Ni5AuSe8 (F-43m); DFT-r2SCAN; density of states at the Fermi level with spin-orbit coupling: 0.55 per eV per atom
Co2Pd2O7 (Fd-3m); r²SCAN+U; stiffness coefficient c11: 329 GPa; stiffness coefficient c12: 105 GPa; stiffness coefficient c44: 65.5 GPa
Ba4Te3Se (Cmmm); r²SCAN+rVV10 shifted to the HSE06 gap; calculated absorption onset energy minus bandgap: 0.36 eV; photon energy at which the direct absorption coefficient reaches 10 μm⁻¹: 2.90 eV; 589 nm absorption coefficient due to k-conserving transitions: 0.00 per μm; ideal solar conversion efficiency of a 0.5 micron thick PV cell without phonon-assisted absorption: 7.9 %
LaMnCo2 (R-3m); DFT-r2SCAN; R at λ = 450 nm: 49 %; R at λ = 550 nm: 56 %; R at λ = 633 nm: 58 %; R at λ = 650 nm: 59 %
CsMnP6O18 (P-1); r²SCAN+U; average Bader volume of Cs: 38.7 Å^3; average Bader volume of Mn: 6.5 Å^3; average Bader volume of P: 3.0 Å^3; average Bader volume of O: 16.7 Å^3
Co5Zn4 (I4/mmm); DFT-r2SCAN; imaginary dielectric function ε_2 (interband only) at 0.5 eV: 73; imaginary dielectric function ε_2 (interband only) at 0.75 eV: 33; imaginary dielectric function ε_2 (interband only) at 1 eV: 23; imaginary dielectric function ε_2 (interband only) at 1.25 eV: 20; imaginary dielectric function ε_2 (interband only) at 1.5 eV: 18; imaginary dielectric function ε_2 (interband only) at 2 eV: 17
Mg5Cu2Ga5 (C2/m); DFT-r2SCAN; avg. Bader charge (Mg): 1.55 e; avg. Bader charge (Cu): -0.97 e; avg. Bader charge (Ga): -1.16 e
Rb2GeS3 (C2/m); r²SCAN+rVV10; 4p orbital population per Rb atom (occupied states): 6.0; normalized first moment of the occupied Rb 4p projected density of states about the VBM: -9.85 eV; 4s orbital population per Ge atom (occupied states): 1.2; normalized first moment of the occupied Ge 4s projected density of states about the VBM: -9.51 eV; 4p orbital population per Ge atom (occupied states): 2.2; 3p orbital population per S atom (occupied states): 4.9
Tl2SrCaCl6 (R3); DFT-HSE06; calculated direct band gap: 5.48 eV; calculated energy gap including spin-orbit interaction: 5.08 eV; calculated spin-orbit-corrected direct band-gap energy: 5.16 eV
Sr3Ta2O8 (C2/c); DFT-r2SCAN; NN Ta–O separation: 1.88 angstrom; NN Sr–O separation: 2.38 angstrom
Sr2RhIr (Cm); r²SCAN+rVV10; absolute local spin moment on Rh including SOC: 0.59 Bohr magnetons; absolute local spin moment on Ir including SOC: 0.54 Bohr magnetons
Pd3Au7 (C2/m); DFT-r2SCAN; 4d orbital population per Pd atom (occupied states): 9.5; band center ε_4d − E_F of occupied Pd states: -2.04 eV; 5d orbital population per Au atom (occupied states): 9.7; band center ε_5d − E_F of occupied Au states: -4.07 eV